r2SCAN+rVV10 run on pristine (-111) facet of m-ZrO2, I atom (in H2ISi; bonded to Si, and to Zr of the surface) of reacted SiH2I2 (split into H2ISi (on O and Zr) and I (on Zr)), coverage 0.75 per nm² (remark: other products may be lower) finished: d_I-Si = 2.51 Å, I–Zr bond length to the surface = 3.30 Å, z coordinate relative to the highest non-hydrogen atom of the slab without adsorbate = 2.0 Å
r2SCAN+rVV10 run on SiO2 (amorphous, Si-CH3 coverage 4.1 nm⁻²), I atom (bonded to Si of the surface) of reacted HfI4 (split into HfI3 (on O) and I (on Si)), coverage 0.69 per nm² (remark: one small patch, and a learned potential made the glass; other products may be lower) finished: I–Si bond length to the surface = 2.47 Å, z coordinate relative to the highest non-hydrogen atom of the slab without adsorbate = 0.4 Å
r2SCAN+rVV10 run on bare, distorted (100) surface of cubic TaN, I atom (in H2ISi; bonded to Si, and to Ta of the surface) of reacted SiH2I2 (split into H2ISi (on Ta) and I (on Ta)), coverage 0.65 per nm² (remark: the thin slab distorts; the surface is metastable, as it has a lower form; other products may be lower) finished: d_I-Si = 2.69 Å, I–Ta bond length to the surface = 2.92 Å, z coordinate relative to the highest non-hydrogen atom of the slab without adsorbate = 2.3 Å